First-principles data

Ir$_5$RhPt$_2$Al$_8$ in Fmmm was studied in DFT (r2SCAN), where its density equals 12.68 g cm⁻³, its mean nearest-neighbour distance equals 2.595 Å, its mean bond length at the Rh site for 14-fold coordination equals 2.780 Å and its mean bond length at the Ir site for 14-fold coordination equals 2.787 Å.